DFT results

DFT-r2SCAN gives Ti2AlO4 [Fd-3m] a D_calc of 4.31 g/cc, a ΔE vs. competing phases of 68 meV atom⁻¹, a cohesive energy E_c of 6.52 eV per atom and a total density of states (TDOS) at E_F of 0.25 per eV per atom.

DFT-HSE06 gives Al4CuO8H3 [R-3m] a computed band gap E_g of 4.09 eV.

DFT-r2SCAN predicts that half-Heusler LiMgP [F-43m] has a total magnetic moment per atom of 0.00 Bohr magnetons per atom.

DFT-r2SCAN predicts that a Sc2CS(10-14) slab [R-3m] has a γ_surf of 0.97 J/m^2.

DFT-r2SCAN gives the (001) surface of Fe8Co3Ni [P4/mmm] a γ_surf of 2.70 J/m^2.

DFT-r2SCAN predicts that Al2VScB8 [P6mm] has a maximum local magnetic moment of 0.59 μ_B, a magnetisation μ_0M of 0.00 T, a spin polarization ratio at the Fermi energy (absolute value) of 0.00 % and an energy by which FM order is favored over the best competing order of -14 meV per magnetic atom.

r2SCAN, from the Fermi surface predicts that Al17Cu12 [I-43m] has a mean plasma energy ħω_p of 5.46 eV.

DFT-r2SCAN predicts that CdZn2P2 [P-3m1] has a modulus of rigidity (G) of 23 GPa and an E of 64 GPa.

Boltzmann equation in r2SCAN+U, with Ti's mass set to 195.1 gives TiPtO4 [I4_1md] (temperature: 300, mass of: Ti, mass: 195.1) an average lattice thermal conductivity at 300 K (BTE, r2SCAN+U) with the atomic mass of one element changed of 11.93 W/m·K, a κ_L along the highest-κ_L direction with one element's mass modified (BTE, r²SCAN+U, 300 K) of 13.77 W/m·K, a κ_lat along the lowest-conductivity axis (T = 300 K, BTE, r²SCAN+U, mass of one atomic species changed) of 11.01 W/m·K, a r²SCAN+U Boltzmann-transport phonon thermal conductivity anisotropy factor (maximum/minimum) at 300 K with one element's atomic mass altered of 1.25, an isotopically pure κ_lat at 300 K (orientational average, phonon BTE, r²SCAN+U, mass substitution on one element) of 12.13 W/m·K and a mean phonon Γ/ω at 300 K (r2SCAN+U BTE, atomic mass of one species altered) of 1.15 %.

r2SCAN, Reuss's bound at 300 K predicts that ZnNiMn [Cmcm] has a r2SCAN-calculated K_Reuss at 300 K of 125.6 GPa.

DFT-r2SCAN gives Na2Zn9Al8 [R-3m] a mean interband contribution to Im ε between 800 and 2500 nm of 84.9, a spectrally averaged (700–1350 nm) volume-normalised absorption of a small nanosphere in water of 1.9 μm² per μm³ and a spectrally averaged (400–700 nm) volume-normalised absorption of a small nanosphere in water of 6.6 μm² per μm³.

DFT-HSE06 gives HgS [C2/c] a computed band gap E_g of 2.59 eV. Experimentally, HgS (hexagonal, P3121) has a band gap of 2.0 eV (300 K).

DFT-r2SCAN gives BeAlF5 [C2/c] an enthalpy of formation of -3.71 eV per atom.

DFT-r2SCAN gives MoW [Fd-3m] a volume per atom of 15.8 Å³/atom.

DFT-r2SCAN gives a WNb4Si3(101) slab [I4/mcm] an electron work function of 4.05 eV.

DD-RSH-CAM with spin-orbit coupling predicts that Al2GaInSb4 [P-42m] has a computed smallest vertical gap relative to the band gap E_g, both from DD-RSH-CAM of 0.17 eV.

DFT-r2SCAN gives MnPaGe [C2/m] a total magnetic moment per atom of 0.00 Bohr magnetons per atom.

DFT-HSE06 predicts that Ca2AsF3 [P222_1] has a computed band gap E_g of 1.18 eV.

DFT-r2SCAN gives LiZr4C4O [I4/mmm] a volume per atom of 12.5 Å³/atom.

DFT-r2SCAN gives GaMg3N [Pm-3m] a D_calc of 3.37 g/cc, a ΔE vs. competing phases of 91 meV atom⁻¹, a cohesive energy E_c of 3.00 eV per atom and a total density of states (TDOS) at E_F of 0.27 per eV per atom.

DFT-PBEsol gives rock-salt ZrC [Fm-3m] a modulus of rigidity (G) of 171 GPa and an E of 413 GPa. When ZrC (Fm-3m) is measured, the shear modulus is 162 GPa (298 K) and the Young's modulus is 400 GPa (298 K).

anisotropic Eliashberg theory in r2SCAN gives ScNb2C2N [I4/mmm] (spin-orbit: if heavy) a superconducting transition temperature from anisotropic Eliashberg theory in r2SCAN, including any correction for spin-orbit coupling of 7.5 K.

DFT-r2SCAN gives CoIr2Se4 [Fd-3m] an enthalpy of formation of -0.34 eV per atom.

DFT-r2SCAN predicts that Cd2Se3S [P21] has a modulus of rigidity (G) of 22 GPa and an E of 59 GPa.